Formula	System	Functional	Remark	Bader charge of C (ground state) [e]	Bader charge of C (with the core hole, counting its charge) [e]	Adsorbate's gain of Bader electrons with the core hole (which overstates the charge transfer)
(110) surface of molybdenum with a 2×1 superstructure of oxygen in threefold hollows at half-monolayer coverage	C atom (bonded to O and 2 C; one of 2 alike) of intact adsorbed acetylacetone (enol), coverage 0.89 per nm²	r²SCAN on r²SCAN+rVV10 geometries	at best metastable, as a reacted form is lower	0.63	-0.49	1.08
(2×2)-O_hcp/Ru(0001) at θ_O = 0.25	C atom (bonded to 2 O and C) of intact adsorbed CF3COOH, coverage 0.99 per nm²	r²SCAN on r²SCAN+rVV10 geometries	-	1.72	0.47	0.94